{"formula": "BaSi(100) surface", "sg": "Cmcm, #63", "case": "7.4 Å thick film", "xc": "PET-OMat-S (machine-learned potential)", "specific surface energy [J m⁻²]": 0.64}
{"formula": "InS", "sg": "C2/m, #12", "case": "2D sheet, number of layers: 3", "xc": "DFT-LDA", "hole effective mass (harmonic mean over directions) [m₀]": 1.280}
{"formula": "NiCoGeSi(010) surface", "sg": "Pmc21, #26", "case": "11.6 Å thick film", "xc": "SevenNet-0 (machine-learned potential)", "specific surface energy [J m⁻²]": 1.66}
{"formula": "GaAl3In2N6", "sg": "P1, #1", "xc": "GGA-PBEsol", "atomic volume [Å³/atom]": 12.1}
{"formula": "Al4NiCoRu2", "sg": "R-3m, #166", "case": "neutral vacant Ni site, 32 atoms per supercell, pure elements as reference", "xc": "PET-OMat-S (machine-learned potential)", "formation energy [eV]": 2.18}
{"formula": "HfSnO4", "sg": "Cmmm", "case": "under -0.8% of biaxial strain in the (010) plane ({110} on the underlying tetragonal axes)", "xc": "GGA-PBEsol", "computed largest gap near EF [eV]": 2.477, "computed energy of the lowest unoccupied state relative to the highest occupied state [eV]": 2.477}
{"formula": "CrMoSi2(001) surface", "sg": "P21, #4", "case": "14.1 Å thick film", "xc": "GGA-PBEsol", "specific surface energy [J m⁻²]": 2.50}
{"formula": "FeSi2(111) surface", "sg": "Fm-3m, #225", "case": "15.6 Å thick film", "xc": "RPBE", "remark": "doubtful: it includes the strain energy of another functional's geometry", "specific surface energy [J m⁻²]": 1.25}
{"formula": "Sc3C2F", "sg": "P-3m1", "case": "(11-20) surface, 9.9 Å film", "xc": "vdW-DF2", "valence band maximum below the vacuum level [eV]": 3.04}
{"formula": "Pd2GeSi", "sg": "Pmn21", "case": "(100) surface, 3.5 Å film", "xc": "GGA-PBE", "work function φ [eV]": 4.75}
{"formula": "In2BAs3(100) surface", "sg": "Imm2, #44", "case": "3.9 Å thick film", "xc": "RPBE", "valence band maximum below the vacuum level [eV]": 4.85}
{"formula": "SnPbS2", "sg": "P4/mmm", "case": "(110) surface, 11.8 Å film", "xc": "LAK", "computed E_gap [eV]": 1.34, "experiment": "bulk SnPbS2 (Pnma): optical gap = 1.05 eV"}
{"formula": "BiSbTe3", "sg": "Cm, #8", "case": "2D sheet, 1L nanosheet", "xc": "DFT-LDA", "computed E_gap [eV]": 0.79}
{"formula": "ordered Hf0.75Zr0.25O2", "sg": "Pmm2, #25", "case": "neutral vacant O site (site 3 of 6), 24-atom host supercell", "xc": "HSE06@PBE", "computed largest gap near EF [eV]": 3.410, "computed energy of the lowest unoccupied state relative to the highest occupied state [eV]": 2.017}
{"formula": "AlMoTi2(110) surface", "sg": "Fm-3m, #225", "case": "4.4 Å thick film", "xc": "GGA-PBEsol", "specific surface energy [J m⁻²]": 2.28}
{"formula": "VTiSi4", "sg": "F222, #22", "xc": "GGA-PBE", "lattice parameter along the a axis [angstrom]": 4.701, "unit cell dimension b [angstrom]": 8.139, "unit-cell parameter c [angstrom]": 8.476, "density [g/cm^3]": 4.325, "average nearest-neighbor distance ⟨dNN⟩ [angstrom]": 2.506, "shortest interatomic distance [angstrom]": 2.496}
{"formula": "SnSb2Se2Te2", "sg": "R3m, #160", "case": "2D sheet, 1L nanosheet", "xc": "vdW-DF-cx", "cleaving energy [J m⁻²]": 0.45}
{"formula": "B3 AlP", "xc": "GFN1-xTB (tight binding)", "Hill shear modulus [GPa]": 36.70, "Hill-averaged Young's modulus [GPa]": 92.89, "c11 [GPa]": 99.15, "c12 [GPa]": 49.43, "c44 [GPa]": 47.66, "Voigt-Reuss-Hill Poisson ratio ν_VRH": 0.265}
{"formula": "GaSc2La3Te9", "sg": "P31m, #157", "xc": "r2SCAN meta-GGA", "remark": "doubtful: it includes the strain energy of another functional's geometry", "E_form [eV atom⁻¹]": -1.29}
{"formula": "SnPbO2", "sg": "Imma, #74", "case": "2D sheet, 1L nanosheet", "xc": "rev-vdW-DF2", "valence band maximum below the vacuum level [eV]": 4.84}
{"formula": "ordered Ge0.75Si0.25O2", "sg": "Pmmm, #47", "case": "Sb atom occupying a Ge lattice site (site 3 of 3), substitution level 1/12", "xc": "PBE+D3(BJ)", "remark": "doubtful: it includes the strain energy of another functional's geometry", "energy of substitution [eV]": 2.92}
{"formula": "SiO2", "sg": "C2, #5", "xc": "GGA-PBEsol", "lattice parameter along the a axis [angstrom]": 7.631, "unit cell dimension b [angstrom]": 12.01, "unit-cell parameter c [angstrom]": 4.938, "angle between the a and c axes of the conventional cell [deg]": 113.8}
{"formula": "LiGaTe2", "sg": "R3m", "case": "(11-20) surface, 19.8 Å film", "xc": "PBEsol0", "computed E_gap [eV]": 1.55, "experiment": "bulk LiGaTe2 (chalcopyrite, I-42d): band gap = 2.31 eV"}
{"formula": "CuW(110) surface", "sg": "P4/mmm, #123", "case": "7.5 Å thick film", "xc": "PET-OMAD-S (machine-learned potential)", "specific surface energy [J m⁻²]": 2.62}